Simulation summary

formula	symmetry	system	method	remark	result
MgMnZn<sub>2</sub>N	#123	-	LDA+SOC	not the ground state	density of states within about 0.2 eV of the Fermi energy 0.629 states/eV per atom; max. atomic spin moment m<sub>s</sub> 2.210 μ_B; largest absolute orbital contribution to an atom's magnetic moment 0.039 μ_B
BaPbAu2As2	P-3m1	-	SCAN	-	density of states within about 0.2 eV of the Fermi energy 0.159 states/eV per atom
InCuGa<sub>2</sub>Te<sub>4</sub>	#121	-	DFT-PBEsol	-	density of states within about 0.2 eV of the Fermi energy 0.564 states/eV per atom
PbMn<sub>2</sub>SeTe<sub>2</sub>	#156	-	DFT-PBEsol	not the ground state	density of states within about 0.2 eV of the Fermi energy 0.456 states/eV per atom; near-E<sub>F</sub> spin polarization -52.41 %; max. atomic spin moment m<sub>s</sub> 4.274 μ_B
L12 TiPd3	Pm-3m	+1.2% biaxial strain in the (111) plane	DFT-PBEsol	doubtful: the average over energy may be far from the value at the Fermi level itself, and can even change the other way	density of states within about 0.2 eV of the Fermi energy 0.591 states/eV per atom; mean magnitude of the group velocity on the Fermi surface 2.019 10⁵ m/s
V<sub>3</sub>Cr<sub>3</sub>Ge<sub>2</sub>	#155	-	DFT-r2SCAN	-	density of states within about 0.2 eV of the Fermi energy 0.472 states/eV per atom
TaAlSi	P3112	-	DFT-r2SCAN	-	density of states within about 0.2 eV of the Fermi energy 0.389 states/eV per atom
NiBiNO	#129	-	DFT-PBEsol	-	density of states within about 0.2 eV of the Fermi energy 0.254 states/eV per atom
Pb<sub>2</sub>GeSi	#160	with the lattice vectors of Sn<sub>2</sub>GeSi	DFT-r2SCAN	-	density of states within about 0.2 eV of the Fermi energy 0.176 states/eV per atom
Fe2Pt2PdMn2Ni	C2/m	-	r2SCAN+rVV10	-	density of states within about 0.2 eV of the Fermi energy 0.485 states/eV per atom; near-E<sub>F</sub> spin polarization -47.92 %; max. atomic spin moment m<sub>s</sub> 4.000 μ_B
Ba<sub>2</sub>PtO<sub>2</sub>F<sub>2</sub>	#139	(110) biaxial strain, ε = -1.2%	DFT-PBEsol	-	density of states within about 0.2 eV of the Fermi energy 0.421 states/eV per atom; E<sub>strain</sub> 2.539 meV atom⁻¹; average in-plane stress (tensile positive) -1.772 GPa
ScCrC<sub>2</sub>	#129	-	DFT-HSE06	-	density of states within about 0.2 eV of the Fermi energy 0.371 states/eV per atom; shear modulus (VRH average) 105.6 GPa; aggregate Young's modulus Y (VRH) 272.6 GPa; C<sub>11</sub> 321.1 GPa; C<sub>12</sub> 222.4 GPa; C<sub>13</sub> 91.86 GPa